[r2SCAN+rVV10] GeS2 in P3_221, no. 154: density = 2.15 g/cm³, energy above competing phases = 66 meV/atom, cohesive energy = 3.74 eV/atom [experimental value: GeS2 (phase not stated): density = 2.942 g/cm³, cohesive energy = 3.63 eV per atom (heats of formation)]
[PBEsol] BaYS2 in R-3m, no. 166: volume = 24.9 Å³ per atom
[r2SCAN] Hf3GaC2 in P6_3/mmc, no. 194: volume = 15.0 Å³ per atom
[r2SCAN] Zr2O3(OH)2 in P2_1/c, no. 14: energy of formation = -2.81 eV per atom